Q: What does HSE06 give for an Au atom occupying a Li lattice site in Li3SrTa4O12 (Im-3) (1 in 6)?
A: The density of states within about 0.4 eV of the Fermi level is 0.127 states/eV per atom.